Computed values

NaSb₂O₂Cl₃ (#12) by r²SCAN+rVV10 -> density 3.72 g/cm³, cohesive energy 3.54 eV/atom
K2NiP2 (Cmcm) by r²SCAN -> density 2.71 g/cm³, energy above competing phases -35 meV/atom, cohesive energy 3.21 eV/atom
LuHf₂Nb₃In₂ (#123) by r²SCAN+rVV10 -> density 10.40 g/cm³, energy above competing phases 18 meV/atom, cohesive energy 5.65 eV/atom, states at Fermi level 0.83 per eV per atom
BaS₃ (barium trisulfide) (#113) by r²SCAN+rVV10 -> density 3.95 g/cm³, energy above competing phases -53 meV/atom, cohesive energy 4.18 eV/atom; vs expt.: density = 3.94 g/cm³
HgScI₅ (#82) by r²SCAN+rVV10 -> density 5.59 g/cm³, energy above competing phases 79 meV/atom, cohesive energy 2.63 eV/atom
ScHf₂C₃ (#139) by r²SCAN -> density 9.67 g/cm³, energy above competing phases 79 meV/atom, cohesive energy 7.44 eV/atom, states at Fermi level 0.34 per eV per atom
SrAu₂Al₂ (#129) by r²SCAN+rVV10 -> density 8.48 g/cm³, energy above competing phases -19 meV/atom, cohesive energy 4.08 eV/atom, states at Fermi level 0.44 per eV per atom
2H-molybdenum(IV) selenide by r²SCAN -> density 6.47 g/cm³, energy above competing phases -243 meV/atom, cohesive energy 4.31 eV/atom; vs expt.: density = 6.9 g/cm³ (hexagonal, 298 K), cohesive energy = 4.55 eV per atom (heats of formation)
Li₁₇Sr₆Si₇ (#225) by r²SCAN -> density 2.18 g/cm³, energy above competing phases 34 meV/atom, cohesive energy 2.63 eV/atom, states at Fermi level 0.28 per eV per atom
KBaSb (#216) by r²SCAN -> density 3.53 g/cm³, energy above competing phases 40 meV/atom, cohesive energy 2.79 eV/atom
Cs₂ZrSCl₄ (#123) by r²SCAN -> density 3.14 g/cm³, energy above competing phases 12 meV/atom, cohesive energy 4.10 eV/atom
NaVO₃ (sodium vanadium trioxide) (#148) by r²SCAN -> density 3.58 g/cm³, cohesive energy 5.31 eV/atom; vs expt.: NaVO3 (β, metamunirite, Pnma): density = 2.92 g/cm³ (calculated from unit cell, X-ray)
Li2RuSi3 (R3m) by r²SCAN -> density 3.86 g/cm³, energy above competing phases 86 meV/atom, cohesive energy 4.24 eV/atom, states at Fermi level 0.21 per eV per atom
PdSeS (#19) by r²SCAN+rVV10 -> density 5.86 g/cm³, energy above competing phases 14 meV/atom, cohesive energy 3.73 eV/atom
Ta₂Nb (#164) by r²SCAN -> density 13.95 g/cm³, energy above competing phases 0 meV/atom, cohesive energy 7.46 eV/atom, states at Fermi level 1.19 per eV per atom
TlCrSnS4 (Pm) by r²SCAN+rVV10 -> density 4.93 g/cm³, energy above competing phases -7 meV/atom, cohesive energy 3.86 eV/atom
ScPtAs (#216) by r²SCAN -> density 9.08 g/cm³, energy above competing phases 16 meV/atom, cohesive energy 5.45 eV/atom, states at Fermi level 0.00 per eV per atom
Pd₂HfTe₂ (#122) by r²SCAN+rVV10 -> density 8.80 g/cm³, energy above competing phases 75 meV/atom, cohesive energy 4.80 eV/atom
RbGeCl3 (P21/m) by r²SCAN -> density 2.81 g/cm³, energy above competing phases -47 meV/atom, cohesive energy 3.22 eV/atom
RuGaAl (#129) by r²SCAN+rVV10 -> density 7.97 g/cm³, cohesive energy 5.05 eV/atom, states at Fermi level 0.063 per eV per atom
Ta₄BC₃ (#63) by GGA-PBEsol -> density 14.50 g/cm³, states at Fermi level 0.29 per eV per atom
Li₂GeF₆ (lithium hexafluorogermanate) (#162) by r²SCAN+D4 -> density 3.88 g/cm³, energy above competing phases 14 meV/atom
CaMgGeO₄ (#62) by r²SCAN -> density 3.73 g/cm³, energy above competing phases 0 meV/atom, cohesive energy 5.40 eV/atom
RbNaHfO₃ (#63) by r²SCAN -> density 5.59 g/cm³, energy above competing phases 29 meV/atom, cohesive energy 5.53 eV/atom